{"formula": "amorphous oxide with a metal composition of In:Ga:Zn = 1:2:1", "case": "Ga atom (bonded to 4 O at 1.80 to 1.94 Å), defect-free, quenched sample 8", "xc": "r2SCAN with semicore states", "remark": "such values missed their lab check; a learned potential made the glass", "nuclear quadrupole coupling constant C_Q of ⁷¹Ga [MHz]": 18.5}
{"formula": "amorphous indium-gallium oxide (1:5 In:Ga)", "case": "Ga atom (bonded to 4 O; 3.52 Å from the defect) at interstitial H (charge +1; as a hydroxyl; nearest metals Ga at 2.3 Å, Ga at 2.5 Å, In at 2.8 Å, Ga at 2.8 Å and In at 3.3 Å)", "xc": "LAK on r2SCAN geometries", "remark": "such values missed their lab check; a learned potential made the glass; includes a lasting rearrangement of the glass", "nuclear quadrupole coupling constant C_Q of ⁷¹Ga [MHz]": 17.9}
{"formula": "amorphous In-Ga-Zn oxide (In:Ga:Zn = 5:1:3)", "case": "Ga atom (bonded to 4 O; 3.20 Å from the defect) at interstitial H (charge +1; as a hydroxyl; nearest metals Ga at 2.3 Å, In at 2.5 Å, Ga at 2.8 Å, In at 2.9 Å and Zn at 3.0 Å)", "xc": "LAK on r2SCAN geometries", "remark": "such values missed their lab check; a learned potential made the glass; includes a lasting rearrangement of the glass", "nuclear quadrupole coupling constant C_Q of ⁷¹Ga [MHz]": 20.9}
{"formula": "amorphous Ga2O3", "case": "Ga atom (bonded to 5 O; 2.88 Å from the defect) at interstitial H (charge -1; as H on metal; nearest metals Ga at 1.6 Å, Ga at 1.9 Å, Ga at 2.9 Å, Ga at 3.0 Å and Ga at 3.4 Å)", "xc": "HSE06 on r2SCAN geometries", "remark": "such values missed their lab check; a learned potential made the glass; usually not the lowest form at this charge; includes a lasting rearrangement of the glass", "nuclear quadrupole coupling constant C_Q of ⁷¹Ga [MHz]": -10.2}
{"formula": "amorphous gallium-zinc oxide (1:1 Ga:Zn)", "case": "Ga atom (bonded to 4 O; 3.10 Å from the defect) at interstitial H (charge -1; as a hydroxyl; nearest metals Zn at 2.2 Å, Zn at 2.5 Å, Ga at 2.7 Å, Ga at 2.8 Å and Ga at 3.0 Å)", "xc": "LAK on r2SCAN geometries", "remark": "such values missed their lab check; a learned potential made the glass; metals trap two of the electrons", "nuclear quadrupole coupling constant C_Q of ⁷¹Ga [MHz]": 33.5}
{"formula": "amorphous oxide with a metal composition of In:Ga:Zn = 2:3:1", "case": "Ga atom (bonded to 4 O; 3.96 Å from the defect) at interstitial H (charge -1; as a hydroxyl; nearest metals Ga at 2.5 Å, In at 2.7 Å, In at 2.8 Å, In at 3.0 Å and Ga at 3.0 Å)", "xc": "r2SCAN meta-GGA", "remark": "such values missed their lab check; a learned potential made the glass; it may ionize in a larger cell; metals trap two of the electrons, and in HSE06 such forms are almost never as stable as charge +1", "nuclear quadrupole coupling constant C_Q of ⁷¹Ga [MHz]": 17.5, "quadrupolar asymmetry parameter η_Q": 0.87}
{"formula": "amorphous gallium-zinc oxide (5:1 Ga:Zn)", "case": "Ga atom (bonded to 5 O; to 4 O without the defect; 3.50 Å from the defect) at an O vacancy holding two H (charge 0; as two H on metals; the missing O was bonded to 3 Ga; nearest metals Ga at 1.7 Å, Ga at 1.9 Å, Ga at 2.1 Å, Zn at 2.9 Å and Ga at 3.0 Å)", "xc": "HSE06 on r2SCAN geometries", "remark": "such values missed their lab check; a learned potential made the glass", "nuclear quadrupole coupling constant C_Q of ⁷¹Ga [MHz]": 19.0}
{"formula": "amorphous oxide with a metal composition of In:Ga:Zn = 1:4:1", "case": "Ga atom (bonded to 4 O; 3.84 Å from the defect) at an O vacancy (charge 0; the missing O was bonded to 1 In and 3 Ga; nearest metals Ga at 1.5 Å, Ga at 2.0 Å, Ga at 2.4 Å, In at 2.5 Å and Ga at 3.2 Å)", "xc": "LAK on r2SCAN geometries", "remark": "such values missed their lab check; a learned potential made the glass", "nuclear quadrupole coupling constant C_Q of ⁷¹Ga [MHz]": 13.9}
{"formula": "amorphous gallium-zinc oxide (2:1 Ga:Zn)", "case": "Ga atom (with a share of the trapped electrons; neighbours O at 1.89, 1.91 and 1.94 Å; nearest metal Ga at 2.72 Å; 1.71 Å from the defect) at an O vacancy (charge 0; the missing O was bonded to 2 Ga and 1 Zn; nearest metals Ga at 1.5 Å, Ga at 1.7 Å, Zn at 2.6 Å, Zn at 3.2 Å and Ga at 3.6 Å)", "xc": "HSE06 on r2SCAN geometries", "remark": "such values missed their lab check; a learned potential made the glass; the sign means little, as η is near 1", "nuclear quadrupole coupling constant C_Q of ⁷¹Ga [MHz]": 17.4, "quadrupolar asymmetry parameter η_Q": 0.84}
{"formula": "amorphous oxide with a metal composition of In:Ga:Zn = 1:3:2", "case": "Ga atom (bonded to 4 O; 3.61 Å from the defect) at interstitial H (charge +1; as a hydroxyl; nearest metals Ga at 2.3 Å, Zn at 2.4 Å, Zn at 2.5 Å, Zn at 2.7 Å and Ga at 2.9 Å)", "xc": "HSE06 on r2SCAN geometries", "remark": "such values missed their lab check; a learned potential made the glass; includes a lasting rearrangement of the glass", "nuclear quadrupole coupling constant C_Q of ⁷¹Ga [MHz]": -6.5}
{"formula": "amorphous indium-gallium oxide (2:1 In:Ga)", "case": "Ga atom (bonded to 4 O; 3.58 Å from the defect) at interstitial H (charge -1; as H on metal; nearest metals Ga at 1.7 Å, In at 1.9 Å, In at 2.9 Å, In at 3.2 Å and Ga at 3.6 Å)", "xc": "LAK on r2SCAN geometries", "remark": "such values missed their lab check; a learned potential made the glass; usually not the lowest form at this charge", "nuclear quadrupole coupling constant C_Q of ⁷¹Ga [MHz]": 24.3}
{"formula": "amorphous oxide with a metal composition of In:Ga:Zn = 3:2:1", "case": "Ga atom (bonded to 4 O; 3.69 Å from the defect) at an O vacancy holding one H (charge -1; as H on metal; the missing O was bonded to 2 In and 2 Ga; nearest metals Ga at 1.6 Å, Ga at 1.7 Å, In at 2.5 Å, In at 2.9 Å and In at 3.5 Å)", "xc": "LAK on r2SCAN geometries", "remark": "such values missed their lab check; a learned potential made the glass; metals trap two of the electrons, and in HSE06 such forms are almost never as stable as charge +1; includes a lasting rearrangement of the glass", "nuclear quadrupole coupling constant C_Q of ⁷¹Ga [MHz]": 19.1}